F-decorated V_O near the interface between the (100) face of orthorhombic Hf0.5Zr0.5O2 and amorphous SiO2, 3.0 Å into the orthorhombic Hf0.5Zr0.5O2 from interface 1 by DFT (r2SCAN) (remark: one site in one model; a nearby site is lower; a lower state of another sort isn't counted; not checked against measurements) => binding energy (positive if bound) relative to interstitial F 3.5 Å into the orthorhombic Hf0.5Zr0.5O2 (Fermi level at the VBM of orthorhombic Hf0.5Zr0.5O2) 3.16 eV, binding energy (positive if bound) relative to interstitial F 3.5 Å into the orthorhombic Hf0.5Zr0.5O2 (Fermi level at mid-gap of orthorhombic Hf0.5Zr0.5O2) 3.16 eV